First-principles data

r²SCAN gives ZnAgRu [P4/nmm] an interband ε2 (0.5 eV) of 18, an interband ε2 (0.75 eV) of 29, an interband ε2 (1 eV) of 44, an interband ε2 (1.25 eV) of 52, an interband ε2 (1.5 eV) of 47 and an interband ε2 (2 eV) of 28.

r²SCAN gives Pd$_{2}$LaSi$_{3}$ [I4/mmm] an interband ε2 (3 eV) of 10 and an interband ε2 (5 eV) of 8.2.

r²SCAN gives AlCuBaGe$_{2}$ [I$\bar{4}$m2] an interband ε2 (0.5 eV) of 27, an interband ε2 (0.75 eV) of 28, an interband ε2 (1 eV) of 21, an interband ε2 (1.25 eV) of 24, an interband ε2 (1.5 eV) of 23 and an interband ε2 (2 eV) of 20.

r²SCAN predicts that Pd$_{2}$LaGeSi [I4mm] has an interband ε2 (3 eV) of 7.4 and an interband ε2 (5 eV) of 8.4.

r2SCAN+rVV10 gives Bi$_{2}$Nb [C2/m] an interband ε2 (0.5 eV) of 30, an interband ε2 (0.75 eV) of 23, an interband ε2 (1 eV) of 20, an interband ε2 (1.25 eV) of 21, an interband ε2 (1.5 eV) of 27 and an interband ε2 (2 eV) of 28.

r²SCAN predicts that Ir$_{3}$Y$_{7}$ [P6$_{3}$mc] has an interband ε2 (0.5 eV) of 87, an interband ε2 (0.75 eV) of 53, an interband ε2 (1 eV) of 35, an interband ε2 (1.25 eV) of 30, an interband ε2 (1.5 eV) of 22 and an interband ε2 (2 eV) of 16.

r²SCAN predicts that CoFe$_{3}$Zr$_{2}$ [R$\bar{3}$m] has an interband ε2 (0.5 eV) of 52, an interband ε2 (0.75 eV) of 34, an interband ε2 (1 eV) of 32, an interband ε2 (1.25 eV) of 36, an interband ε2 (1.5 eV) of 36 and an interband ε2 (2 eV) of 25.

r²SCAN predicts that AlZn$_{3}$La$_{4}$ [R$\bar{3}$m] has an interband ε2 (3 eV) of 8.3 and an interband ε2 (5 eV) of 5.6.

r²SCAN gives In$_{5}$NiCa [P4/mmm] an interband ε2 (0.5 eV) of 63, an interband ε2 (0.75 eV) of 53, an interband ε2 (1 eV) of 53, an interband ε2 (1.25 eV) of 44, an interband ε2 (1.5 eV) of 34 and an interband ε2 (2 eV) of 25.

r²SCAN predicts that Zn$_{6}$RhMn [P$\bar{6}$m2] has an interband ε2 (0.5 eV) of 57, an interband ε2 (0.75 eV) of 41, an interband ε2 (1 eV) of 37, an interband ε2 (1.25 eV) of 29, an interband ε2 (1.5 eV) of 22 and an interband ε2 (2 eV) of 17.

r²SCAN predicts that Al$_{6}$GaAg$_{2}$ [Immm] has an interband ε2 (3 eV) of 10 and an interband ε2 (5 eV) of 2.2.

r²SCAN predicts that PtTi$_{3}$C [Imma] has an interband ε2 (3 eV) of 17 and an interband ε2 (5 eV) of 12.

r²SCAN predicts that PrPd3S4 [Pm-3n] has an interband ε2 (0.5 eV) of 23, an interband ε2 (0.75 eV) of 6.8, an interband ε2 (1 eV) of 3.1, an interband ε2 (1.25 eV) of 5.4, an interband ε2 (1.5 eV) of 6.4 and an interband ε2 (2 eV) of 14.

r²SCAN gives Au$_{2}$Mg$_{9}$Sr [I4$_{1}$/amd] an interband ε2 (3 eV) of 6.6 and an interband ε2 (5 eV) of 2.1.

r²SCAN gives CrW$_{3}$V$_{2}$ [Cmmm] an interband ε2 (0.5 eV) of 49, an interband ε2 (0.75 eV) of 38, an interband ε2 (1 eV) of 35, an interband ε2 (1.25 eV) of 37, an interband ε2 (1.5 eV) of 29 and an interband ε2 (2 eV) of 25.

r²SCAN gives GaCuRh$_{2}$ [P4/mmm] an interband ε2 (3 eV) of 14 and an interband ε2 (5 eV) of 5.2.